Computed values

When a 2D sheet of gallium monosulfide (GaS) (+1.2% in-plane biaxial strain) is calculated with PBE, the lowest optical phonon at the zone centre (negative if imaginary) is 68.85 cm⁻¹.

We ran PBE on Zr₃Se (P6₃22, No. 182) and found that its density of states within about 0.2 eV of the Fermi level is 0.688 states/eV per atom.

We ran revPBE on MgZnO₂ (P3m1, No. 156) (ε_biax = +1% in the (0001) plane) and found that its energy relative to the unstrained cell is 1.249 meV/atom and its mean in-plane stress, positive in tension is 1.613 GPa.

When SnGeO4 (Cmmm) (+1% biaxial strain in the (001) plane, other dimensions held) is calculated with GW (G₀W₀@PBE), the theoretical band gap is 2.35 eV.